Calculated properties

KGe3As3 [Pbam]
functional: DFT-HSE06
theoretical E_g^dir: 1.73 eV
theoretical E_g (with SOC): 1.68 eV

BiScTe3 [R3m], (11-20) surface
functional: r2SCAN+D4
surface energy σ: 0.6 J m-2

cubic boron arsenide [F-43m, #216]
functional: DFT-HSE06
theoretical E_g^dir: 4.12 eV
theoretical E_g (with SOC): 1.75 eV
D_calc: 5.24 g cm⁻³
signed distance to the hull of all other phases (positive above): 14 meV atom⁻¹
measured: smallest direct gap 4.12 eV (298 K, ellipsometry), band gap 1.82 eV (zincblende), density 5.22 g/cm³

CuScS2 [P3m1, #156]
functional: DFT-r2SCAN
E_f: -1.5 eV per atom